NiAs-type CrTe (P6₃/mmc, hexagonal) by WC => net spin moment 1.67 Bohr magnetons per atom; vs lab value: saturation moment per atom 1.2 μB (extrapolated to 0 K)